First-principles data

Formula & Method & Binding energy [meV] & rms radius r$_{rms}$ [nm] & Carrier freeze-out temperature [K] \\
\hline
GaAs doped with germanium to 3×10¹⁶ cm⁻³ and strained by +0.6% & VASP (r2SCAN) & 24.7 & 3.82 & 103 \\